We ran SevenNet-0 (machine-learned potential) on CrTa3VW [#44] and found that its formation energy is -0.1 eV per atom.
We ran r2SCAN on CdPb2S2Se [#139] and found that its formation energy is -0.7 eV per atom.
When NaAgO2 [C2/m] is calculated with PBEsol+D3, the formation energy is -0.8 eV per atom.
When Al4As4GaSb [#44] is calculated with optB88-vdW (remark: doubtful: it includes the strain energy of another functional's geometry), the formation energy is -0.4 eV per atom.